Computed values

At the HISS level, a (110)-oriented Heusler YPd2Sn surface (7.1 Å thin film) shows a work function of 3.64 eV. At the r2SCAN meta-GGA level, a (001)-oriented SrPdP surface [P2_13] (9.5 Å thin film) shows a work function of 3.52 eV. According to DFT (PBEsol), a (100)-oriented CaNiGe surface [P4/nmm] (8.3 Å thin film) has a work function of 3.32 eV. At the SG4 level, the (010) surface of Sc6SeS5 [C2/m] (5.5 Å film) shows a work function of 2.77 eV. At the r2SCAN meta-GGA level, a (100)-oriented Ba3Al2Sn2 surface [Immm] (6.9 Å thin film) shows a work function of 2.66 eV. At the HSE06 hybrid DFT level, the (100) surface of YNbAsO [P4/nmm] (3.9 Å film) shows a work function of 4.35 eV. According to HSE06 hybrid DFT, a (10-10)-oriented Ru2CoAl3 surface [P-3m1] (10.8 Å thin film) has a work function of 4.52 eV. At the HSE06 hybrid DFT level, a (110) film of Ir5CoAl4 (~8 Å thick) (remark: doubtful) shows a work function of 4.95 eV.